HSE06 on r2SCAN geometries (VASP) gives interstitial He at the coherent twin boundary on (111) in indium monophosphide (F-43m) (rotation-type twin, total supercell charge 0) (remark: not checked against measurements) a minimum segregation energy over the fault sites (E_seg < 0 when bound) of -0.190 eV.

r²SCAN predicts that Se on Pt's site at the intrinsic stacking fault on (111) in Pt (Fm-3m) (remark: not checked against measurements; a lower structure may be missing) has an E_seg at the site nearest the fault plane, negative for binding of -0.272 eV.

BEEF-vdW on rescaled rev-vdW-DF2 geometries predicts that Ru(10-10) with one top-layer Ru atom replaced by Co (remark: the same calculation in rev-vdW-DF2 missed its lab check on pure metals; its moment differs between functionals, so its structure may too; reference state: its moment differs between functionals, so its structure may too; reference state: a lower magnetic state may have been missed) has a segregation energy E_seg with respect to the same type of site at a depth of 4.6 Å (negative if this site is favoured) of -0.44 eV.

PBEsol on r2SCAN geometries gives Cr on Au's site at the top of the slip by 1/6[11-2] on (111) in gold (Fm-3m) (remark: not checked against measurements) an E_seg at the site nearest the fault plane, negative for binding of 0.079 eV and an E_seg at the most stable site near the fault, negative for binding of 0.003 eV.

BEEF-vdW on rescaled rev-vdW-DF2 geometries gives Pd in place of one Co atom 3.0 Å below the Co/Si-terminated CoSi(100) surface (remark: the same calculation in rev-vdW-DF2 missed its lab check on pure metals) a segregation energy E_seg with respect to the same type of site at a depth of 4.3 Å (negative if this site is favoured) of -0.12 eV.

rev-vdW-DF2 predicts that one ruthenium atom incorporated on the silicon sublattice of ScSi at 0.4 Å below the scandium-terminated (010) face (axes labelled so that c < a < b) (remark: this method missed its lab check on pure metals; reference state: run without spin, though it may be magnetic) has a segregation energy E_seg with respect to the same type of site at a depth of 5.4 Å (negative if this site is favoured) of -0.21 eV.

RPBE on rescaled rev-vdW-DF2 geometries gives one Br atom replacing one Al atom 2.9 Å under the Al-terminated (100) face of NiAl (remark: the same calculation in rev-vdW-DF2 missed its lab check on pure metals; run without spin, though it may be magnetic) a segregation energy E_seg with respect to the same type of site at a depth of 5.7 Å (negative if this site is favoured) of -0.37 eV.

PBEsol on rescaled r2SCAN geometries (VASP) predicts that interstitial He at the intrinsic stacking fault on (111) in metallic silver (Fm-3m) (remark: not checked against measurements) has a minimum segregation energy over the fault sites (E_seg < 0 when bound) of -0.052 eV.

RPBE on r2SCAN geometries gives Si on Ru's site at the top of the slip by [001] on (110) in RuAl (Pm-3m) (remark: not checked against measurements; the straight path's top, though a path that relaxes sideways is lower) an E_seg at the site nearest the fault plane, negative for binding of -0.072 eV and a segregation energy E_seg on the site near the fault with the lowest r2SCAN energy, which this method does not place lowest, negative when bound of -0.015 eV.

RPBE on r2SCAN geometries gives Ge on Hf's site at the I2 stacking fault on (0001) in Hf (P63/mmc) (remark: not checked against measurements) an E_seg at the site nearest the fault plane, negative for binding of -0.344 eV.

HSE06 on r2SCAN geometries (VASP) predicts that interstitial Li at the intrinsic stacking fault on (111) in aluminum monophosphide (F-43m) (charge state +1) (remark: not checked against measurements; uncertain by about 0.005 eV from the potential step across the fault) has a minimum segregation energy over sites in the planar fault, for the side of the polar fault on which the defect has the lower energy, negative if bound to the fault of 0.096 eV and a dopant segregation energy at the most favorable site near the fault, taken from the side of the polar fault with the lower dopant energy, negative values meaning segregation is favored of 0.000 eV.

HSE06 on r2SCAN geometries (VASP) predicts that S on Si's site at the intrinsic stacking fault on (111) in carborundum (F-43m) (charge state 0) (remark: not checked against measurements; a lower structure may be missing) has an E_seg at the site nearest the fault plane, negative for binding of 0.001 eV and a segregation energy E_seg on the site near the fault with the lowest r2SCAN energy, which this method does not place lowest, negative when bound of 0.016 eV.

BEEF-vdW on rescaled rev-vdW-DF2 geometries gives S_Ti in C49-TiSi2(021) (Si termination, site depth 1.0 Å) (setting a < c < b, S not retained on the lattice site) (remark: the same calculation in rev-vdW-DF2 missed its lab check on pure metals; the real surface would probably be partly covered by its own adatoms; metastable, as the impurity lies lower away from the site; reference state: metastable, as a structure with a displaced host atom lies lower) a segregation energy E_seg with respect to the same type of site at a depth of 4.5 Å (negative if this site is favoured) of -2.15 eV.

PBEsol on rescaled r2SCAN geometries (VASP) gives Ta on Al's site at the coherent twin boundary on (111) in scandium trialuminide (Pm-3m) (mirror-type twin boundary) (remark: not checked against measurements) an E_seg at the site nearest the fault plane, negative for binding of -0.024 eV and an E_seg at the most stable site near the fault, negative for binding of -0.072 eV.

RPBE on rescaled rev-vdW-DF2 geometries predicts that a single Nb-for-Si substitution 0.6 Å beneath the terminating Ni layer of δ-Ni2Si(100) (axes chosen so that b < a < c) (remark: the same calculation in rev-vdW-DF2 missed its lab check on pure metals; reference state: metastable, as a structure with a displaced host atom lies lower) has a segregation energy E_seg with respect to the same type of site at a depth of 3.5 Å (negative if this site is favoured) of -0.02 eV.

BEEF-vdW on rescaled rev-vdW-DF2 geometries predicts that Nb in place of one Co atom in the top plane of the Co/Si-terminated CoSi2(110) surface (remark: the same calculation in rev-vdW-DF2 missed its lab check on pure metals; reference state: metastable, as the impurity lies lower away from the site) has a segregation energy E_seg with respect to the same type of site at a depth of 3.8 Å (negative if this site is favoured) of -1.02 eV.

RPBE on r2SCAN geometries gives Cd on Ti's site at the I2 stacking fault on (0001) in titanium (P63/mmc) (remark: not checked against measurements) an E_seg at the site nearest the fault plane, negative for binding of -0.325 eV.

r²SCAN gives Pt on Re's site at the I2 stacking fault on (0001) in Re (P63/mmc) (remark: not checked against measurements) an E_seg at the site nearest the fault plane, negative for binding of 0.310 eV and an E_seg at the most stable site near the fault, negative for binding of 0.010 eV.

r²SCAN gives Cr on Nb's site at the coherent twin boundary on (112) in columbium (Im-3m) (translated along the interface relative to the ideal geometry) (remark: not checked against measurements; the reference site may not be converged) an E_seg at the site nearest the fault plane, negative for binding of -0.019 eV.

HSE06 on r2SCAN geometries gives interstitial Co at the coherent twin boundary on (111) in germanium (Fd-3m) (charge state +1) (remark: not checked against measurements) a minimum segregation energy over the fault sites (E_seg < 0 when bound) of 0.167 eV.